First-principles data

Calculations on Ca3SnH2 in Cmcm with Kwant, on bands from HSE06 with spin-orbit coupling yield a forward peak current density of the tunnel junction of 0.8 log₁₀ of A/cm², a tunneling resistance-area product (RA) at zero bias of -2.6 log₁₀ of Ω cm² and a tunnelling current density under 0.3 V reverse bias of 3.3 log₁₀ of A/cm².
With Kwant, on bands from HSE06 with spin-orbit coupling, we obtain for chalcopyrite MgSiP<sub>2</sub> a forward peak current density of the tunnel junction of -2.31 log₁₀ of A/cm², a tunneling resistance-area product (RA) at zero bias of 0.6 log₁₀ of Ω cm² and a tunnelling current density under 0.3 V reverse bias of -0.5 log₁₀ of A/cm².